First-principles data

Calculations on SrPbSnTiO₆ (I4̄, tetragonal) (under biaxial strain of +1.5% in the (100) plane) with LDA yield a hole mass (harmonic mean over directions) of 1.149 m_e, an energy relative to the unstrained cell of 5.193 meV/atom and a mean in-plane stress, positive in tension of 4.592 GPa.